{"compound": "bond-breaking step MoCl5* → MoCl4* + chlorine adatom on molybdenum (110) with a preadsorbed CH3 density of 7.1 nm⁻²", "system": "cell cross-section 1.12 nm^2", "method": "rev-vdW-DF2", "remark": "the layer rearranges into a higher form than its reference, and a lower one may exist", "TS Mo···Cl distance (bond cleavage) [angstrom]": 3.23, "ν‡ (magnitude of the imaginary frequency, fixed slab) [1/cm]": 29, "q_ads(TS), net Bader charge [e]": -1.57, "ZPE(TS) − ZPE(reactant state) [eV]": -0.01}
{"compound": "reaction MoCl5* + Si* → MoCl4* + SiCl* on Si-terminated hexagonal MoSi2(10-11)", "method": "rev-vdW-DF2", "remark": "the surface itself rearranges", "TS Mo···Cl distance (bond cleavage) [angstrom]": 2.65, "transition-state Cl–Si distance for the bond being formed [angstrom]": 2.56, "ν‡ (magnitude of the imaginary frequency, fixed slab) [1/cm]": 81, "q_ads(TS), net Bader charge [e]": -1.42, "ZPE(TS) − ZPE(reactant state) [eV]": -0.03}
{"compound": "elementary step MoO(HCl)NCl* → MoONCl* + HCl* on the Mo/N termination of β-Mo2N(001)", "method": "rev-vdW-DF2", "TS Mo···Cl distance (bond cleavage) [angstrom]": 3.85, "ν‡ (magnitude of the imaginary frequency, fixed slab) [1/cm]": 56, "q_ads(TS), net Bader charge [e]": -1.26, "ZPE(TS) − ZPE(reactant state) [eV]": 0.00}